When the (100) face of RhAl8 intermetallic (I4/mmm, no. 139) (16.8 Å thick film) is calculated with DFT (PBEsol), the specific surface energy is 1.2 J m⁻².
When a Te atom occupying an I lattice site in MgH4O2I2 (C2/m, no. 12) (1 in every 6 substituted) is calculated with r²SCAN+D3(BJ), the net spin magnetisation per cell is 1 μ_B and the largest atomic spin magnetic moment is 0.396 μ_B.